Simulation summary

| crystal | symmetry | case | method | remark | result |
|---|---|---|---|---|---|
| ZnCoZr | #63 | - | MACE-MPA-0 (machine-learned potential) | without LO-TO splitting | maximum zone-center phonon frequency (no LO-TO splitting) 231 cm^-1 |
| PtVGe | #11 | under biaxial strain of +3% in the (100) plane | r²SCAN+SOC | - | DOS near E<sub>F</sub> (about ±0.2 eV) 0.555 states/eV per atom |